surface-hydroxylated (0001) α-Al2O3 (areal density of bridging OH = 15.3 nm⁻²), Si atom (in C6H15O3Si; bonded to 3 O, and to O of the surface) of the adsorbed product of the step O-H* + Si(OEt)4 → O-Si(OEt)3* + EtOH, adsorbate coverage of 0.73 per nm²
functional: r2SCAN on r2SCAN+rVV10 geometries
remark: the product may have lower forms
Bader charge of Si (ground state): 3.20 e
Bader charge of Si (with the core hole, counting its charge): 3.42 e
adsorbate's gain of Bader electrons with the core hole (which overstates the charge transfer): 0.27

L1₂-ordered AgPt3
functional: TASK
remark: not checked against measurements
Fermi surface area summed over both spins: 43.7 Å⁻²
mean Fermi velocity: 6.35 ×10⁵ m/s
density of states at the Fermi level: 0.842 states/(eV atom)

BH/Ru(0001), in-plane cell area 1.02 nm²
functional: rev-vdW-DF2
work function (1.0 per nm²): 5.36 eV
mean Bader charge per adsorbate (1.0 per nm²): -0.02 e
work function (5.9 per nm²): 5.47 eV
mean Bader charge per adsorbate (5.9 per nm²): -0.09 e
work function (11.8 per nm²): 5.48 eV
mean Bader charge per adsorbate (11.8 per nm²): -0.07 e

beta-Ga2O3, complex formed by a gallium monovacancy and a substitutional nitrogen impurity at the oxygen site, minimum-energy configuration at every charge state
functional: HSE
remark: the supercell may bias an open shell's anisotropy; not checked against measurements
lowest principal value of the elastic dipole (positive if it expands the crystal) (charge +3, Fermi level at the valence band top): -5.6 eV
middle principal value of the elastic dipole (positive if it expands the crystal) (charge +3, Fermi level at the valence band top): -1.8 eV
highest principal value of the elastic dipole (positive if it expands the crystal) (charge +3, Fermi level at the valence band top): 6.6 eV

Y/W co-substituted Pca2₁ Hf0.5Zr0.5O2 (Y on 12.5% of cation sites, W on 6.25% of cation sites), fully relaxed Hf13Zr13Y4W2O64 supercell, one special quasi-random structure
functional: r²SCAN
remark: not checked against measurements
Hill bulk modulus: 180 GPa
Hill shear modulus: 95 GPa

zinc-blende SiGe in F-43m, interstitial Ge, an ordered alloy, net spin 0 μB at charge +2 and 1 μB at charge +1
functional: HSE
remark: one charge is never the lowest (negative U); from an extrapolated curve; such barriers missed their lab check, and real ones can be far lower
classical capture barrier from the configuration-coordinate curves (electron capture at charge +2): 0.23 eV
classical capture barrier from the configuration-coordinate curves (hole capture at charge +1): 1.85 eV

clean molybdenum (110) surface, inhibitor layer of 2,2,6,6-tetramethyl-3,5-heptanedione (enol) (bound by Hthd → C11H19O2* + ½ H2), A = 1.54 nm² per cell
functional: r2SCAN+rVV10
remark: this method missed its lab check on layers' densities and losses
reaction energy per added molecule (from 0 to 0.7 per nm²): -3.84 eV
reaction energy per added molecule (from 0.7 to 1.3 per nm²): -3.81 eV
reaction energy per added molecule (from 1.3 to 2 per nm²): -1.69 eV

Sc-substituted wurtzite AlN (41.7% cation-site substitution), +3% biaxially strained (0001) film, disorder represented by a single Al28Sc20N48 SQS, concerted polarization flip through the flat-layered hexagonal structure
functional: r²SCAN
remark: the same calculation in r2SCAN+rVV10 missed its lab check; real films switch at far lower fields
intrinsic coercive field from the path's steepest slope (forward): 6.4 MV/cm
intrinsic coercive field from the path's steepest slope (backward): 6.6 MV/cm

cubic Y2O3 in Ia-3, Ge on Y's site, charge -1, on the Y site with 6 O at 2.28 Å
functional: r²SCAN
Bader charge of O (one atom 2.0 Å from the defect's centre): -1.43 e
Bader charge of O (mean over 2 atoms 2.1 Å from the defect's centre): -1.42 e
Bader charge of O (mean over 2 atoms 2.8 Å from the defect's centre): -1.42 e
Bader charge of O (one atom 2.9 Å from the defect's centre): -1.42 e
Bader charge of Y (mean over 2 atoms 3.3 Å from the defect's centre): 2.20 e
Bader charge of Y (mean over 2 atoms 3.5 Å from the defect's centre): 2.20 e

gas-phase reaction GaCl2(NEtMe) → GaCl(NEtMe) + Cl
functional: a collision-limit estimate on PBE0-D3(BJ)
remark: not checked against measurements
log10 of an upper bound on the high-pressure rate constant in s⁻¹ (200 °C): -29.1
log10 of an upper bound on the high-pressure rate constant in s⁻¹ (300 °C): -21.1
log10 of an upper bound on the high-pressure rate constant in s⁻¹ (400 °C): -15.5

CH3CH* dissociation to CH2CH* + H* on the CoAl(110) surface exposing both Al and Co
functional: optB88-vdW//rev-vdW-DF2
remark: not checked against measurements
reaction energy (each species adsorbed separately): -0.45 eV

GaN (P63mc) at a doping level of 2.7×10²¹ cm⁻³ (6.25% substitution of Ga by Si), periodic dopants in the neutral charge state, lattice vectors of the r2SCAN-relaxed undoped host, spin-orbit effects omitted
functional: LAK on r2SCAN geometries
remark: not checked against measurements
number of free electrons per dopant: 1

gas-phase reaction CoCp(CO)(CNMe) → CoCp(CNMe) + CO, CNMe: methyl isocyanide
functional: ωB97M(2)//PBE0-D3(BJ)
remark: this method missed its lab check; far from the other functionals
bond dissociation enthalpy at 298 K: 297.4 kJ/mol

OH-covered Cu2O(100) (5.6 bridging OH per nm²), a model for native Cu oxide, reaction butanal → butanal* (bound by its C and its O), A = 1.43 nm² per cell
functional: HSE06-D3(BJ)//r2SCAN+rVV10
remark: r2SCAN+rVV10 missed its lab check on barriers
activation barrier (from the adsorbed state): 1.05 eV
transition-state energy (relative to the separated reactants): 0.30 eV

gaseous GaMe3, name: trimethylgallium (TMGa)
functional: binary-encounter-Bethe (BEB) theory on Hartree-Fock orbitals with an ωB97M-V threshold
remark: not checked against measurements
total electron-impact ionization cross section at 10 eV: 0.110 Å²
total electron-impact ionization cross section at 12 eV: 0.681 Å²
total electron-impact ionization cross section at 15 eV: 1.65 Å²
total electron-impact ionization cross section at 20 eV: 4.64 Å²
total electron-impact ionization cross section at 30 eV: 8.56 Å²
total electron-impact ionization cross section at 50 eV: 11.7 Å²

aqueous cleavage of the Si-O bond of Si(OH)3-OB(OH)3⁻ (a cluster model of borosilicate glass) by F⁻, extra explicit waters: 3, etchant: 1 M, mechanism: associative
functional: ωB97M-V/SMD//B3LYP-D4
remark: this method missed its lab check; the change with temperature is unreliable; continuum solvation is poor at so high a charge
Gibbs energy barrier at 80 °C (largest rise from the reactants or any minimum reached first): 94.3 kJ/mol
log10 of the Eyring rate per bond in s⁻¹ (80 °C, 1 mol/L of etchant): -1.1

Ag_3/F-TiN(111) (full F layer on the next N sites), most stable configuration found, no reaction with the surface
functional: GGA-PBEsol
remark: the same calculation in r2SCAN+rVV10 missed its lab check; a cluster changed between flat and heaped in this method; an idealized termination
binding energy per atom against isolated adatoms (positive if bound): 1.11 eV
energy to detach one atom as an isolated adatom: 1.36 eV
energy per atom relative to the bulk metal: 1.93 eV
binding energy per atom against free atoms (positive if bound): 1.15 eV

hexagonal NbSi2 in #181, (10-12) surface, outer planes as cut: Si/Si2/Si/NbSi at depths of 0.0/0.5/0.9/1.3 Å
functional: RPBE//rev-vdW-DF2
remark: not checked against measurements
work function: 4.80 eV
expt.: NbSi2 (P6222): work function = 4.34 eV

amorphous SiOC (9 at.% C, no H, modeled as Si42C10O64), reaction Si-C + NH3 → Si-NH2 + H-C of one molecule with one Si-C bond, at a representative 1.97 Å Si–C bond, with the attacked Si coordinated by 3 O and 1 C, and the leaving C by 4 Si at 100°, 110° and 111° to that bond
functional: PBE0-D3(BJ) on r2SCAN+rVV10 geometries
remark: the glass is a bond-switching model
computed gap of the cell at Γ (before the molecule comes): 6.84 eV
computed gap of the cell at Γ (with the molecule beside it, before it reacts): 6.69 eV
computed gap of the cell at Γ (at the transition state): 5.72 eV
computed gap of the cell at Γ (in the product): 6.71 eV

an isolated pair of neutral Co and Zn atoms, lowest electronic state found, relative to the separate atoms
functional: scalar-relativistic LDA
remark: not checked against measurements
interaction energy (2 Å apart): -0.644 eV
interaction energy (2.2 Å apart): -1.051 eV

InGaZnO4 in a low-density amorphous state at 4.75 g/cm³, O atom (bonded to 1 In, 1 Ga and 1 Zn; 3.21 Å from the defect) at interstitial H (charge +1; as a hydroxyl; nearest metals In at 2.6 Å, In at 2.6 Å, Ga at 2.8 Å, Zn at 3.4 Å and In at 3.5 Å)
functional: r²SCAN
remark: such values missed their lab check; a learned potential made the glass
quadrupole coupling C_Q of ¹⁷O: 4.90 MHz
field-gradient asymmetry η: 0.22

TiSi2 in Fddd, Hf on Ti's site, rich limits set by the pure elements or spontaneous vacancies, ignoring other compounds
functional: RPBE on r2SCAN geometries
remark: not checked against measurements
solution energy (Ti-rich, Hf from bulk Hf): 0.35 eV
solution energy (Si-rich, Hf from bulk Hf): -1.19 eV

gaseous P(OH)⁺, doublet, cation of: hydroxophosphorus
functional: ωB97X-D3(BJ)
Hirshfeld charge on the P atom: 0.80 e
Hirshfeld charge on the hydroxo ligand: 0.20 e
Hirshfeld spin population on the P atom: 0.88
Hirshfeld spin population on the hydroxo ligand: 0.12

atomic C adsorbed on Co/Si-terminated CoSi(100) precovered with 12.8 Si per nm², 1.17 nm² cell
functional: optB88-vdW//rev-vdW-DF2
remark: the same calculation in rev-vdW-DF2 missed its lab check on clean surfaces; the surface itself rearranges
formation energy (against CH4(g) and H2(g)): 2.24 eV
change in adsorption energy from the clean surface (positive if weaker): -0.28 eV